formula; symmetry; case; method; remark; result; experimental value
GaAlSb2 (gallium aluminum antimonide); I-42d, #122; Sn-for-Sb substitution, 1/16 substitution; r2SCAN+rVV10; -; "calculated widest gap near the Fermi level 0.912 eV; calculated gap between filled and empty levels 0.000 eV"; -
KGdTe2 (potassium gadolinium telluride); R-3m, #166; (10-10) slab, 7.7 Å slab; DFT (PBEsol); -; net moment 1.75 μB/atom; -
inverse perovskite Sr3GeO (001); Pnma, #62; 3.5 Å slab; DFT (r2SCAN); -; ionization energy 2.54 eV; -
Mg2LaSnGe (magnesium lanthanum tin germanide); -; (100)-oriented slab, thickness ≈ 9 Å; hybrid DFT (HSE06); -; density of states within about 0.2 eV of the Fermi level 0.479 states/eV per atom; -
Cs3Rb2CuBiSb; R3m, #160; -; hybrid DFT (HSE06); -; "shear modulus (Hill average) 6.10 GPa; Young's modulus (Hill average) 15.77 GPa; energy of mixing from Cs3Rb2CuSb2 and Cs3Rb2CuBi2 in the R-3m structure 0.548 meV/atom; Poisson's ratio (Hill average) 0.293; longitudinal speed of sound in a polycrystal 2.138 km/s; transverse speed of sound in a polycrystal 1.156 km/s"; -
intermetallic ZrPdIn2 (001); Cmcm, #63; 13.9 Å slab; optB88-vdW; doubtful: it includes the strain energy of another functional's geometry; surface energy 1.39 J/m2; -
NbCoGe (niobium cobalt germanide); Pnma, #62; (010) slab, 7.4 Å slab; r2SCAN+rVV10; -; surface energy 2.92 J/m2; -
Ga3Al5As8 (gallium aluminum arsenide); Pmm2, #25; neutral Ga antisite on the Al site (site 2 of 4), 64 atoms per supercell, pure elements as reference; vdW-DF2; doubtful: it includes the strain energy of another functional's geometry; defect formation energy 0.76 eV; -
Sc2O (scandium oxide); -; (101)-oriented slab, roughly 12 Å in thickness, outermost Sc sites occupied by La; HISS+SOC; -; density of states within about 0.2 eV of the Fermi level 0.504 states/eV per atom; -
W3Mo2S7Se3; Cm; sheet, 1 layer; optB88-vdW; -; cleavage energy 0.47 J/m2; -
intermetallic SrPdIn; P-6m2, #187; neutral vacant Sr site, 36-site supercell; DFT (r2SCAN); -; "mean outward shift of the defect site's first shell of neighbours -0.411 Å; largest shift of a host atom 0.768 Å"; -
Mg2STe (11-20); R3m, #160; 8.5 Å slab; hybrid DFT (HSE06); -; calculated smallest direct gap 3.253 eV; -
intermetallic Ta2Mo (110); I4/mmm, #139; 11.3 Å slab; DFT (r2SCAN); -; calculated band gap 0.00 eV; -
LaPd4Se2 (lanthanum palladium selenide); P42/mnm, #136; Ba-for-La substitution, 1/4 substitution; DFT (r2SCAN); -; substitution energy 0.78 eV; -
intermetallic Sr2Rh (311); Fm-3m, #225; 10.9 Å slab; DFT (r2SCAN); -; "mean distance to the nearest neighbour 2.923 Å; distance between the film's outermost nuclei 9.848 Å; shortest distance between two atoms 2.819 Å"; -
intermetallic HfRuCoAl; F-43m, #216; -; DFT (PBEsol); -; volume 14.1 Å³/atom; -
intermetallic Sr5Sn2 (001); C2/c, #15; 4.2 Å slab; hybrid DFT (HSE06); doubtful: this k-mesh is coarse for a metal; ionization energy 2.48 eV; -
Ga5Al3As7Sb; Pm; neutral As vacancy (site 4 of 7), 32-atom cell; mBJ; doubtful; "net spin moment of the cell 0.000 μB; largest spin moment on one atom 0.000 μB"; -
MgO; Fm-3m; -; DFT (r2SCAN); -; lattice constant a 4.204 Å; a = 4.2 Å (periclase, fully sintered)
intermetallic Ti4NbRu5 (110); P4/mmm, #123; 8.7 Å slab; BLYP; -; work function 3.74 eV; -
RuIrNi2Al4; R-3m; (11-20) surface, 8.3 Å film; hybrid DFT (HSE06); -; work function 4.98 eV; -
intermetallic PdAgZnIn (110); F-43m, #216; 9.0 Å slab; hybrid DFT (HSE06); -; work function 4.47 eV; -
RbMgAuTe2 (rubidium magnesium gold telluride); C2/m, #12; -; DFT (r2SCAN); -; "lattice constant a 6.821 Å; lattice constant b 15.28 Å; lattice constant c 6.640 Å"; -
In8As3Sb5; R3m; neutral In vacancy (site 2 of 8), 48-atom cell; DFT (PBEsol); doubtful: the moment doesn't fit the electron count, so bands are partly filled on this k-mesh; "net spin moment of the cell 0.580 μB; largest spin moment on one atom 0.047 μB"; -
Y3Ni2Zn; P4/mmm; -; DFT (r2SCAN); -; density of states within about 0.4 eV of the Fermi level 0.639 states/eV per atom; -
intermetallic Ag2Cu7; C2/m, #12; neutral N interstitial defect, Ag-rich environment, 27 atoms per supercell; DFT (r2SCAN); -; defect formation energy 1.62 eV; -
V2MoSe6 (vanadium molybdenum selenide); P-1, #2; W-for-Mo substitution, 1/4 substitution; SOGGA; -; density of states within about 0.4 eV of the Fermi level 0.456 states/eV per atom; -
IrPdNi2Si2 (iridium palladium nickel silicide); P4mm, #99; -; HSE12; -; volume 12.1 Å³/atom; -
Ba4BiSe2 (barium bismuth selenide); I41/amd, #141; neutral vacant Bi site, 28-site supercell; AM05; doubtful: the average over energy may be far from the value at the Fermi level itself, and can even change the other way; density of states within about 0.4 eV of the Fermi level 0.675 states/eV per atom; -
ScSi2NbO8; I-4, #82; Bi-for-Si substitution (site 2 of 2), 1/4 substitution; DFT (r2SCAN); -; "net spin moment of the cell 1 μB; largest spin moment on one atom 0.141 μB"; -
Ga5N2PAs2 (11-20); R3m, #160; 3.6 Å slab; DFT (PBEsol); -; surface energy 0.28 J/m2; -
GaAl2As2Sb; Imm2, #44; -; hybrid DFT (HSE06); -; energy of formation -0.46 eV/atom; -